Calculated properties

* Ga3Cu2Ni8Mn3 [P4/mmm, tetragonal]: r2SCAN meta-GGA ρ_calc 8.63 g/cc, cohesive energy of the solid 4.24 eV atom⁻¹, electronic density of states at the Fermi level N(EF) 0.378 per eV per atom